Computed values

compound  case  theory  remark  Arrhenius desorption activation energy of the intact molecule at 250 °C [eV]  log10[k_des,mol (s⁻¹)] at 150 °C  log10[k_des,mol (s⁻¹)] at 250 °C  log10[k_des,mol (s⁻¹)] at 350 °C
amorphous HfO2 with 6.7 OH per nm²  HfCl4 adsorbed on a full inhibitor layer of hexafluoroacetylacetone (enol) (bound by Hhfac + OH* → C5HO2F6* + H2O; 2.5 per nm²), less one molecule per cell,, 1.19 nm² cell  transition-state theory on HSE06-D3(BJ)//r2SCAN+rVV10  not checked against measurements; one patch of a glass that a learned potential made; the reference layer relaxed to a lower form; with estimated vibrations  1.61  -2.1  1.6  4.1